First-principles data

When a Ga atom (bonded to 5 O; 2.99 Å from the defect) at an O vacancy (charge 0; the missing O was bonded to 2 Ga and 1 Zn; nearest metals Ga at 1.1 Å, Zn at 2.1 Å, Ga at 2.8 Å, Ga at 3.0 Å and Ga at 3.2 Å) in glassy InGaZnO$_4$ is calculated with r²SCAN (remark: such values missed their lab check; a learned potential made the glass), the ⁷¹Ga QCC (C_Q) is -15.6 MHz and the EFG asymmetry parameter η is 0.70.